r²SCAN+rVV10 predicts that a random substitutional alloy of GexAg1−xS (x = 0.625) (space group Pnma, no. 62) has a ΔH_mix of -14.1 meV/atom, a regular-solution interaction parameter of -0.120 eV per shared site, a net magnetic spin moment μ_spin of 0.00 Bohr magnetons per atom, a theoretical density of 5.26 g/cc and a relative excess volume V^E/V_Vegard of -6.2 %.

r²SCAN with HSE06 band edges predicts that an Al interstitial in 3R-AlAgO2 (at the chemical potentials of the host's decomposition phases) (remark: further charges may be stable) has an E_form at the VBM (q = +3) of 4.49 eV, an E_form at the VBM (q = +2) of 5.13 eV and an E_form at the VBM (q = +1) of 6.28 eV.

r²SCAN+rVV10 with HSE06 band edges predicts that Br vacancy in BaThBr6 (space group Pmma) (site 2f at 0.25 0.5 0.04, in the growth that favours it most) (remark: further charges may be stable) has an E_form at the VBM (q = +1) of -2.68 eV and an E_form at the VBM (q = 0) of 0.54 eV.

r2SCAN gives the (100) surface of Ag7PS6 (space group P213) (ending in AgS (out of Ag2S) over Ag (out of Ag2S), Ag, Ag, 4 S, Ag, S, Ag, Ag, 2 P, Ag, Ag, S, Ag, 4 S, Ag, Ag, Ag2S and Ag2S) a change in distance of the outermost Ag atoms from the slab midplane on relaxation of -0.57 Å and a change in distance of the outermost S atoms from the slab midplane on relaxation of 0.12 Å.